When Sb_Ga in ordered Ga0.875Al0.125As in #216 (alloy with ordered site occupancy, 4a crystallographic site with 4 adjacent arsenic atoms, 2.46 Å away on average) is calculated with r2SCAN with HSE06 band edges (remark: a further charge may be stable), the highest stable charge is 2 e and the lowest stable charge is 0.00 e. We ran DD-RSH-CAM on Ba_La in hexagonal lanthanum oxide (remark: the carriers may be the host's own; a charge may not be stable; a further charge may be stable; this method missed its lab check) and found that its highest stable charge is 2 e. We ran DD-RSH-CAM on Na_Ti in rhombohedral barium titanate in #160 (remark: a further charge may be stable) and found that its highest stable charge is 1 e and its lowest stable charge is -3 e. When N_S in ordered GeSe0.75S0.25 in #2 (ordered alloy) is calculated with r2SCAN+rVV10 with HSE06 band edges (remark: a further charge may be stable; this method missed its lab check), the highest stable charge is 0.00 e and the lowest stable charge is -1 e. When Na_Al in ordered Ga0.5Al0.5Sb in #115 (ordered alloy) is calculated with r2SCAN+rVV10 with HSE06 band edges (remark: a further charge may be stable), the highest stable charge is 0.00 e and the lowest stable charge is -2 e. When Ge on Zn's site in Zn4SeS3 in P-43m (an ordered alloy) is calculated with hybrid DFT (HSE06) (remark: a further charge may be stable), the highest stable charge is 2 e and the lowest stable charge is 0.00 e. When C on Sr's site in Aurivillius-phase SrBi2Ta2O9 in Cmc21 is calculated with r2SCAN with HSE06 band edges (remark: a further charge may be stable), the highest stable charge is 2 e and the lowest stable charge is 0.00 e. When vanadium (V, which isn't a vacancy) on Al's site in MgAl2O4 spinel in Fd-3m is calculated with r2SCAN with HSE06 band edges (remark: this method missed its lab check), the highest stable charge is 2 e and the lowest stable charge is -1 e. When Mo_i in ordered In0.5Al0.5P in #115 is calculated with r2SCAN with HSE06 band edges (remark: a lower state may be missing; a charge may not be stable), the highest stable charge is 3 e. We ran hybrid DFT (HSE06) on interstitial N in InAl3P4 in P-43m (an ordered alloy) (remark: a lower state may be missing; this method missed its lab check) and found that its highest stable charge is 1 e and its lowest stable charge is -1 e. We ran r2SCAN with HSE06 band edges on Ag_i in cubic zinc sulfide (remark: a lower state may be missing; a further charge may be stable) and found that its highest stable charge is 1 e and its lowest stable charge is -1 e. We ran DD-RSH-CAM on Br_N in silicon carbodiimide nitride in #41 (site 8b, first coordination shell 1 × C, average site–C distance 1.21 Å) (remark: a further charge may be stable) and found that its highest stable charge is 2 e and its lowest stable charge is 0.00 e. We ran DD-RSH-CAM on Mn_Zn in ordered Mg0.5Zn0.5O in #26 (ordered alloy) (remark: this method missed its lab check) and found that its highest stable charge is 2 e and its lowest stable charge is 0.00 e. When Hf on Sb's site in BiSbTe3 in P2/m (an ordered alloy) is calculated with r2SCAN+rVV10 with HSE06 band edges (remark: a further charge may be stable; this method missed its lab check), the highest stable charge is 1 e and the lowest stable charge is 0.00 e. When Mn_Mg in rutile magnesium fluoride in #136 is calculated with r2SCAN with HSE06 band edges (remark: this method missed its lab check), the highest stable charge is 2 e and the lowest stable charge is 0.00 e. When Sr_In in ordered In0.125Al0.875N in #8 (ordered alloy) is calculated with r2SCAN with HSE06 band edges (remark: this method missed its lab check), the highest stable charge is 1 e and the lowest stable charge is -1 e. We ran hybrid DFT (HSE06) on Au_Al in ordered Ga0.75Al0.25P in #215 (ordered alloy) and found that its highest stable charge is 1 e and its lowest stable charge is -2 e. When P on O's site in HfZrO4 in Cmmm (on the 4g site with 1 Hf + 2 Zr neighbours at a mean 2.10 Å) is calculated with r2SCAN with HSE06 band edges (remark: this method missed its lab check), the highest stable charge is 7 e. When Ge_Te in Bi3SbTe6 in #166 (chemically ordered alloy, 6c position with a first shell of 3 Bi at a mean radius of 3.07 Å) is calculated with r2SCAN+rVV10 with HSE06 band edges (remark: a charge may not be stable; a further charge may be stable; this method missed its lab check), the highest stable charge is 4 e and the lowest stable charge is -2 e. We ran hybrid DFT (HSE06) on Hf on Zn's site in MgZn7Se8 in F-43m (an ordered alloy, on the 4b site with 4 Se neighbours at a mean 2.47 Å) (remark: a lower state may be missing; a further charge may be stable) and found that its highest stable charge is 2 e and its lowest stable charge is 0.00 e. When P_Zn in ordered Mg0.25Zn0.75Se in #215 (ordered alloy) is calculated with r2SCAN with HSE06 band edges, the highest stable charge is 3 e and the lowest stable charge is -1 e. We ran r2SCAN+rVV10 with HSE06 band edges on Pt on Ge's site in cristobalite-like GeSe2 in I-42d (remark: a further charge may be stable; a lower state may be missing) and found that its highest stable charge is 1 e. When Ce_Sc in ordered Sc0.125Al0.875N in #8 (ordered alloy) is calculated with DD-RSH-CAM (remark: a further charge may be stable; not checked against measurements), the highest stable charge is 1 e and the lowest stable charge is 0.00 e. When Ag_Y in rhombohedral yttrium oxyfluoride is calculated with hybrid DFT (HSE06) (remark: the carriers may be the host's own; a charge may not be stable; a further charge may be stable), the highest stable charge is 2 e.